At the rev-vdW-DF2//r2SCAN+rVV10 level, RuCp2 adsorbed on β-Si3N4(0001) with 6.0 NH2 and 6.0 NH per nm² (not dissociated, surface concentration 0.67E14 cm-2) (remark: not checked against measurements) shows an E_ad (negative values indicate attraction to the surface) of -0.47 eV.

According to r²SCAN, O interstitial migration in aluminium nitride (path: the lowest for long-range travel, charge 0) (remark: not checked against measurements) has a lowest principal component of the activation elastic dipole tensor, transition state minus the orientation average of the ground state (positive if the crystal expands) of -5.1 eV, a middle principal value of the elastic dipole difference between the transition state and the orientational average of the ground state, positive for expansion of 1.6 eV and a highest principal value of the activation elastic dipole tensor (saddle point minus orientation-averaged ground state, positive for expansion) of 8.5 eV.

At the one-shot HSE06 on r2SCAN+rVV10 orbitals and geometries level, a free-standing β-Ga2O3 (001) slab (C2/m phase) with 4 cation layers (indices defined for lattice constants 12.2, 3.0, 5.8 Å, nothing adsorbed) (remark: not checked against measurements; it may have no barrier to the lower form; only metastable) shows a surface energy per unit area (mean of both faces) of 1.67 J m-2 and an energy relative to the bulk β (C2/m) phase of 486.6 meV per cation.

At the r2SCAN+rVV10 level, the reaction 1/2 O2(g) → O(surface) on RuAl(110) surface carrying 8.0 adsorbed oxygen atoms per nm², with no adsorbates beforehand (1.00 nm² supercell) (remark: this method missed its lab check; a rebuilt layer, which a real surface needn't reach; r2SCAN+rVV10's magnetism here may be an artefact) shows a mean energy of reaction for building up this coverage from zero of -3.75 eV and a mean energy change of the reaction on going from 4.0 nm⁻² to this coverage of -4.21 eV.

According to transition-state theory on ωB97M(2)//PBE0-D3(BJ), the gas-phase reaction Se(OEt)2 → Se(OH)(OEt) + C2H4 (remark: not checked against measurements) has a common logarithm of the unimolecular rate coefficient in the high-pressure limit (s⁻¹), 200 °C of -13.9, a common logarithm of the unimolecular rate coefficient in the high-pressure limit (s⁻¹), 300 °C of -9.0 and a common logarithm of the unimolecular rate coefficient in the high-pressure limit (s⁻¹), 400 °C of -5.5.

At the r2SCAN + Boltzmann transport with a constant relaxation time level, CaCuIn2 (space group Cmcm, no. 63) (at the r2SCAN equilibrium geometry, lattice constants ordered a < c < b) (remark: this method missed its lab check on Hall coefficients for a constant mean free path) shows a low-field ordinary Hall constant at 295 K for a field applied along the a direction (positive if hole-like) of -2.08 ×10⁻¹⁰ m³/C, an ordinary Hall coefficient for B ∥ b and ω_cτ ≪ 1 at 295 K (R_H < 0 for electrons) of 5.13 ×10⁻¹⁰ m³/C, an initial slope dρ_H/dB of the ordinary Hall resistivity at 295 K for B ∥ c (negative if electron-like) of 4.37 ×10⁻¹⁰ m³/C and a 295 K ordinary Hall coeff. (low field, avg. over directions, − for electrons, + for holes) of 2.47 ×10⁻¹⁰ m³/C.

At the HSE06 level, monoclinic ZrO2, space group P21/c, with Ti substituted on 6.25% of the cation sublattice (relaxed lattice parameters and positions (zero stress), one Zr30Ti2O64 SQS, no configurational averaging) (remark: not checked against measurements) shows a calculated band gap (counting any defect levels) of 4.75 eV.

At the r2SCAN+rVV10 level, substitutional vanadium at the Zr site in free-standing monolayer 1T-ZrSe2 (remark: depends on the cell's size; not checked against measurements) shows a formation energy when neutral (from bcc V and hcp Zr) of 2.78 eV.

According to harmonic transition-state theory on RPBE//rev-vdW-DF2, the surface dissociation step CH2NH2* + * → CHNH2* + H* on Al/Co-terminated CoAl(110) has a log10 k_f(200 °C) in s⁻¹ of 11.5, a log10 k_f(300 °C) in s⁻¹ of 11.8, a log10 k_f(400 °C) in s⁻¹ of 12.1 and a log10 k_b (s⁻¹ per site, unit coverages) at 300 °C of 8.5.

According to ωB97M-V//ωB97X-D3(BJ), gaseous RhCp(C2Me2) (name: (2-butyne)(cyclopentadienyl)rhodium) has a change in cation energy upon geometry optimization from the neutral structure of -0.77 eV and an anion relaxation energy (E_relaxed − E_neutral geometry) of -0.32 eV.

At the RPBE ΔSCF on r2SCAN+rVV10 geometries level, a B atom (in BCl2; bonded to 2 Cl, and to Co of the surface) of reacted BCl3 (split into BCl2 (on Co and Si) and Cl (on Co and Si)) on bare CoSi2(111), ending in a Si-Co-Si trilayer (coverage 0.91 per nm²) (remark: not checked against measurements; other products may be lower) shows a B 1s binding energy shift relative to B bonded to 3 Cl in gas-phase BCl3, with the work function of the adsorbate-free surface added of -4.09 eV.

At the PBEsol ΔSCF on r2SCAN+rVV10 geometries level, a C atom (in C3H8N; bonded to 3 H and N) of reacted Zr(NEtMe)4 (split into C9H24N3Zr (on O and Si) and C3H8N (on Si)) on dried amorphous SiO2, with strained, exposed Si and 1.4 free OH per nm² (coverage 0.69 per nm²) (remark: its lab check passed, but had no case like this; one small patch, and a learned potential made the glass; the surface is metastable, as it has a lower form; other products may be lower) shows a C 1s core-level binding energy (CLBE, from the surface's pre-adsorption vacuum level, aligned to one measured peak) of 290.34 eV.

At the PBEsol on rescaled r2SCAN geometries level, an unsupported (111) film with a thickness of 0.76 nm, made of ruthenium monosilicide (space group Pm-3m, no. 221) (9-layer slab, Si-terminated on both sides) (remark: not checked against measurements) shows an E − E_bulk per atom (0 K, μ of excess atoms set to that of diamond-cubic Si) of 0.347 eV/atom and a surface energy per nominal area at 0 K (excess atoms referenced to diamond-cubic Si) of 1.71 J m-2.

According to HSE06 on r2SCAN geometries, an extra Ru atom in amorphous Si4O5N2 (Fermi level at mid-gap) (remark: not checked against measurements; a learned potential made the glass) has a minimum-energy charge state q of 0.00 e.

According to HSE06-D3(BJ)//r2SCAN+rVV10, the reaction Ru(chd)(CO)3 → Ru(chd)(CO)2* + CO (Ru(chd)(CO)3 = tricarbonyl(1,3-cyclohexadiene)ruthenium) on silicon (100) surface, 2×1 dimer reconstruction, with one hydrogen atom on each dimer atom (surface cell area 1.18 nm²) (remark: not checked against measurements) has a ΔE_r for forming the adsorbed products from the non-interacting reactants of 0.06 eV, an overall energy change of reaction from isolated reactants to isolated products of 0.24 eV and a byproduct desorption energy, E_des of 0.18 eV.

At the r²SCAN level, interstitial Y in a-SiN:H with 20 at.% H (net charge +1, mean of the cells) (remark: the glass is a bond-switching model) shows a Bader atomic charge of Y at the migration starting point of 2.18 e, a net spin moment at the initial site of the migration path of 0 μB, a nearest-neighbor distance of Y in the initial state of migration of 2.27 Å and a strain energy of the amorphous host at the initial state of the hop of 6.19 eV.

According to TASK on r2SCAN geometries, Si-doped Ge (Fd-3m, 6.8×10²⁰ cm⁻³, 1.56 at.% substitutional Si) (regularly spaced neutral dopants, constrained to the pristine r2SCAN cell, no SO coupling, CBM assigned to the L point) (remark: the same calculation in HSE06 missed its lab check; other states lie between the host-like edges; the band edge that is followed isn't the host's outermost in this method) has a calculated change in the gap between the host-like VBM and CBM on doping of 0.013 eV.

According to r2SCAN+rVV10, H2O on Ge(100)(2×1) with a single OH and a single H on each dimer, the OH groups aligned on one side of the row (not dissociated, surface concentration 0.78E14 cm-2) has a shortest O-H···O hydrogen bond length, from the adsorbate's H to the acceptor of 1.78 Å and a largest-magnitude change in O-H bond length on adsorption (signed) of 0.020 Å.

According to LAK on r2SCAN geometries, an O atom (bonded to 2 In and 2 Zn; 3.23 Å from the defect) at an O vacancy (charge 0; the missing O was bonded to 1 In and 2 Ga; nearest metals Ga at 1.6 Å, In at 1.7 Å, Ga at 2.5 Å, Zn at 3.0 Å and Ga at 3.5 Å) in low-density amorphous structure of InGaZnO4 at 5.53 grams per cubic centimetre (remark: such values missed their lab check; a learned potential made the glass) has a ¹⁷O quadrupolar coupling constant C_Q of -3.78 MHz.

At the HSE06 level, the N_O–C_O center in corundum (aluminium oxide) (charge +2, spin 1/2, about C1 symmetry, nucleus: N with 1 C at 1.41 Å and 4 Al at 1.92 to 2.25 Å, part of the defect, 1.41 Å from the atom with the most spin) shows a p-orbital spin population in the atom's PAW sphere of 0.083 electrons.

At the RPBE on rescaled r2SCAN geometries level, a suspended 0.47 nm diameter [110]-oriented nanowire of scandium trialuminide (space group Pm-3m, no. 221) (Al4Sc2 per period, 6 atoms in total) (remark: this method missed its lab check on elements' work functions) shows a work function Φ of 3.61 eV.

According to harmonic transition-state theory on RPBE//rev-vdW-DF2, the surface dissociation step CNH* + * → CN* + H* on Ni/Si-terminated NiSi(111) has a log10 k_f(200 °C) in s⁻¹ of 1.9, a log10 k_f(300 °C) in s⁻¹ of 3.8, a log10 k_f(400 °C) in s⁻¹ of 5.2 and a log10 k_b (s⁻¹ per site, unit coverages) at 300 °C of -2.5.

At the LAK + Boltzmann transport with a constant mean free path level, Li2CdPb (space group Fm-3m) (r2SCAN structure) (remark: the same calculation in r2SCAN missed its lab check; the mean Hall coefficient's sign depends on the scattering that is assumed) shows a 295 K ordinary Hall coeff. (low field, − for electrons, + for holes) of 1.07 ×10⁻¹⁰ m³/C.

According to harmonic transition-state theory on r2SCAN+rVV10//rev-vdW-DF2, the reaction Si3H8* → SiH3SiHSiH3* + H* on Si-terminated TaSi2(10-12) (remark: the same calculation in rev-vdW-DF2 missed its lab check on barriers; the barrier may be too low, as DFT didn't follow the whole path; it probably has a faster way to split) has a log10 k_f(200 °C) in s⁻¹ of 11.1, a log10 k_f(300 °C) in s⁻¹ of 11.6, a log10 k_f(400 °C) in s⁻¹ of 12.0 and a log10 of the reactive sticking coefficient at 300 °C of 0.0.

According to HSE06, V_Hf in hafnon (hafnium(IV) silicate) (total spin moment of 2 μB in the +2 charge state and 1 μB in the +1 charge state, with a metastable structure in the +1 charge state) has a mass-weighted displacement ΔQ between charge states +2 and +1 of 2.62 amu^½ Å and a max. atomic displacement, +2/+1 of 0.15 Å.

At the HSE06 (partly with r2SCAN force constants) + T-matrix and Boltzmann transport level, La_C in zinc-blende carborundum (defect charge +3, La in a relaxed off-site position, scattering by free carriers excluded, 1e20 defects per cm³) (remark: the same calculation in r2SCAN missed its lab check on dopants that give free carriers; the defect's scattering is probably a little low; may not be converged in the phonon mesh; from a small supercell, whose images affect the defect strongly) shows a lattice thermal conductivity suppression (1 − κ_L/κ_L,0) at 300 K of 76 % and an increase in inverse thermal conductivity at 300 K of 5.8 m K/kW.

At the r²SCAN level, an O atom (bonded to 2 In and 2 Zn; 2.78 Å from the defect) at an O vacancy holding one H (charge +1; as H on metal; the missing O was bonded to 1 In and 3 Zn; nearest metals Zn at 1.9 Å, Zn at 2.0 Å, Zn at 2.2 Å, In at 2.4 Å and Zn at 3.0 Å) in amorphous In-Zn oxide (In:Zn = 1:1) (remark: not checked against measurements; a learned potential made the glass; without the cell's charged background, about 0.2 eV higher per unit of positive charge; with the core hole its sign may differ) shows an O 1s binding energy shift without final-state effects, relative to the O average in the defect-free film of 0.15 eV and an initial-state chemical shift of the O 1s XPS binding energy from the same atom's defect-free value of 0.20 eV.

According to r2SCAN+rVV10, the etch step CH3F(g) → CH3 (on 1 Pt) + F (on 1 Pt) (CH3F breaking its C-F bond) on clean Pt(111) surface (1.07 nm² supercell) (remark: its electronic state is in doubt) has a zero-point energy correction to the activation barrier, relative to the adsorbed state of -0.10 eV, a zero-point vibrational energy correction to the TS energy, with separated reactants as the zero of energy of -0.09 eV, a ZPVE correction to the adsorption energy before reaction of 0.01 eV and a change in zero-point energy from the separated reactants to the product of -0.05 eV.

According to r²SCAN, He_i in hafnium zirconate (space group Pc, no. 7) (ordered alloy, at the energy minimum of the migration path) (remark: a rival form or path lies close; not checked against measurements) has a V_rel (q = 0) of 4.3 Å³.

At the rev-vdW-DF2//r2SCAN+rVV10 level, the reaction C2H5S* + H2O → EtSH + OH* at a full inhibitor layer of ethanethiol (bound by EtSH → C2H5S* + ½ H2; 6.1 per nm²) on clean Cu(111) surface (surface cell area 1.48 nm²) (remark: r2SCAN+rVV10 missed its lab check on layers' densities and losses; a lower path may exist) shows a ΔE‡ (from the adsorbed state) of 1.01 eV and a transition-state energy relative to the separated reactants of 0.91 eV.

According to CCSD(T)//ωB97X-D3(BJ), the gas-phase dissociative electron attachment e⁻ + SnFCl3 → SnFCl2 + Cl⁻ (remark: not checked against measurements) has a 0 K thermochemical limit for the reaction of 0.09 eV.

At the r²SCAN level, an In atom (bonded to 5 O; 3.55 Å from the defect) at interstitial H (charge -1; as H on metal; nearest metals Ga at 1.8 Å, In at 2.0 Å, In at 2.7 Å, In at 3.1 Å and In at 3.4 Å) in non-crystalline In-Ga oxide of metal composition In:Ga = 1:1 (remark: not checked against measurements; a learned potential made the glass; usually not the lowest form at this charge; includes a lasting rearrangement of the glass; without the cell's charged background, about 0.2 eV higher per unit of positive charge; with the core hole its sign may differ) shows an In 1s binding energy shift without final-state effects, relative to the In average in the defect-free film of -0.08 eV and an initial-state chemical shift of the In 1s XPS binding energy from the same atom's defect-free value of 0.11 eV.